Calculated properties

We ran RPBE//rev-vdW-DF2 on the reaction AlI3* → AlI2* + I* on Al-terminated γ-TiAl(110) precovered with 8.8 CH3 per nm² (slab cell with a surface area of 1.37 nm²) (remark: the layer has a lower arrangement that the search missed; the barrier may be too high, as the path starts above the reactants' lowest state; the saddle has no imaginary mode on a rigid slab; the surface itself rearranges; the search may have missed a lower arrangement of the layer; may include a further rebuilding of the surface; the layer is metastable; the clean surface's value is doubtful) and found that its energy of the transition state less that on the clean surface, both relative to the gas is 3.84 eV.
When the etch step (*O)SiF(CH3)2 + HF(g) + H2O(g) → *OH + H2O(g) + SiF2(CH3)2(g) (HF breaking the last Si-O back bond, with H2O as the proton's relay) on OH-terminated SiO₂(101) (α-cristobalite, single silanols, 4.9 OH nm⁻²) (A_cell = 1.63 nm²) is calculated with r2SCAN+rVV10, the length of the new O-H bond in the product is 0.96 Å.
When a W atom (bonded to 1 H at 1.81 Å and 8 W at 2.64 to 3.33 Å; bonded to the added H; in the electrode's outer plane that the polarization points away from) at interstitial H (1.5 Å into the orthorhombic Hf0.5Zr0.5O2 from the electrode's outer plane that the polarization points away from) in a stack of W(001)/orthorhombic Hf₀.₅Zr₀.₅O₂/W(001) stack is calculated with PBEsol ΔSCF on r2SCAN geometries (remark: atoms' shifts narrowly missed their lab check; one small model of the interface), the core-level W 4f binding-energy shift (relative to the same atom without the defect) is 0.01 eV, the initial-state part of the W 4f shift (relative to the same atom without the defect) is 0.01 eV and the final-state (screening) part of the W 4f shift (relative to the same atom without the defect) is 0.00 eV.
We ran r2SCAN + one-dimensional multiphonon theory with HSE06 coupling on Al-site Zr in sapphire (Al₂O₃) (net magnetization 1 μB (q = 0), 2 μB (q = -1)) (remark: depends on where the coupling is taken; such values missed their lab check badly, and real capture can be far faster) and found that its direct multiphonon capture cross-section at 300 K (electron capture at charge 0) is 1e-16 cm².
When the recoil ejection of WCl from the surface of initially clean W(110) with 10.6 Cl atoms added per nm² (one run with WCl recoiling as a unit at an initial 10.86 eV along the outward normal, bound to the surface by 10 W–W bonds, its W starting 2.38 Å below the uppermost atom, 0.85 nm² supercell at 0 K) is calculated with r2SCAN molecular dynamics, the kinetic energy of the WCl along the normal (at 181.91 fs) is 1.91 eV, the kinetic energy of the WCl along the normal (at 217.63 fs) is 2.11 eV, the kinetic energy of the WCl along the normal (at 257.82 fs) is 1.49 eV and the kinetic energy of the WCl along the normal (at 311.41 fs) is 0.60 eV.
We ran DFT (r2SCAN) on a Ga atom (neighbours O at 1.82, 1.83, 1.85 and 1.85 Å; nearest metal Ga at 2.96 Å; 2.15 Å from the defect) at an O vacancy with one H 3.4 Å away (charge 0; as H on metal; the missing O was bonded to 3 Ga; the metals nearest to the vacant site are Ga at 2.2 Å, Ga at 2.4 Å, Ga at 2.6 Å, Ga at 3.1 Å and Ga at 3.3 Å) in amorphous Ga2O3 (remark: not checked against measurements; a learned potential made the glass; this method's Ga and In couplings were 30 to 70% too small in two measured radicals; the isotropic part lacks core polarization; this form is never the stable one in HSE06) and found that its isotropic ⁶⁹Ga hyperfine coupling is -13.9 MHz, its principal ⁶⁹Ga hyperfine value (smallest in size) is -13.6 MHz, its principal ⁶⁹Ga hyperfine value (middle in size) is -13.9 MHz and its principal ⁶⁹Ga hyperfine value (largest in size) is -14.3 MHz.
When the gas-phase dissociative electron attachment e⁻ + AlMe2(OtBu) → AlMe2 + OtBu⁻ is calculated with CCSD(T)//ωB97X-D3(BJ) (remark: not checked against measurements), the thermochemical threshold energy at 0 K is 3.30 eV.
We ran hybrid DFT (HSE06) on interstitial Pt in InAl₇N₈ [Cm] (chemically ordered alloy, elemental reservoirs (Δμ_i = 0 for all species)) (remark: a lower state may be missing; a hybrid suits this metal reservoir poorly; not checked against measurements) and found that its formation energy with Fermi level in mid gap is 5.34 eV, its most stable charge with Fermi level in mid gap is 0.00 e, its formation energy with Fermi level at valence band top (charge +4) is 1.92 eV, its formation energy with Fermi level at valence band top (charge +2) is 3.06 eV, its formation energy with Fermi level at valence band top (charge +1) is 4.01 eV and its formation energy with Fermi level at valence band top (charge 0) is 5.34 eV.
When the reaction Si2H6* → 2 SiH3* on Co/Si-terminated CoSi(100) precovered with 2.6 acac per nm² (1.56 nm² cell, acac: acetylacetonate) is calculated with optB88-vdW//rev-vdW-DF2 (remark: the same calculation in rev-vdW-DF2 missed its lab check on clean surfaces' barriers; the barrier may be too high, as the path starts above the reactants' lowest state), the reverse activation barrier from the separately adsorbed products is 1.19 eV and the energy of the transition state relative to the gas-phase reactant is 0.56 eV.
We ran HSE06 on r2SCAN+rVV10 geometries on polar orthorhombic (Pca21) ZrO2 with Ca on 6.25% of the cation sites and compensating vacancies on 3.12% of the O sites (clamped to the polar phase's (001) plane at 0% biaxial strain, in its own lowest orientation, one quasi-random Zr30Ca2O62 cell) (remark: not checked against measurements; the best-oriented polar phase is strongly distorted) and found that its theoretical band gap (counting any defect levels) is 5.34 eV.
When gaseous Mn(allyl) (name: (allyl)manganese) is calculated with binary-encounter-Bethe (BEB) theory on G0W0 levels//ωB97X-D3(BJ) (remark: not checked against measurements), the total electron-impact ionization cross section at 8 eV is 0.279 Å², the total electron-impact ionization cross section at 10 eV is 1.14 Å², the total electron-impact ionization cross section at 12 eV is 1.90 Å², the total electron-impact ionization cross section at 15 eV is 3.35 Å², the total electron-impact ionization cross section at 20 eV is 5.86 Å² and the total electron-impact ionization cross section at 30 eV is 9.30 Å².
When a vacancy of O next to a vacancy of Y in cubic Y2O3 [Ia-3] (charge 0, spin 1/2, on the Y site with 6 O at a mean 2.28 Å, about C1 symmetry, nucleus: Y with 6 O at 2.21 to 2.36 Å, 2.34 Å from the atom with the most spin) is calculated with r2SCAN on HSE06 geometries (remark: this charge is never the stable one; the isotropic part lacks core polarization), the isotropic ⁸⁹Y hyperfine coupling a is 6.85 MHz and the axial ⁸⁹Y hyperfine coupling b (A∥ = a + 2b) is 0.18 MHz.